DFT results

crystal & system & functional & remark & N(E) within ~0.2 eV of EF [states/eV per atom] & spin polarisation near the Fermi level [%] & maximum local spin moment [Bohr magnetons] \\
\hline
VSiCSn & sheet & PW91 & not the ground state & 0.799 & 12.74 & 1.873 \\